Computed values

compound	functional	remark	activation energy including any defect formation [eV]
Co diffusion in bulk fcc Cu	r2SCAN	this method missed its lab check	1.98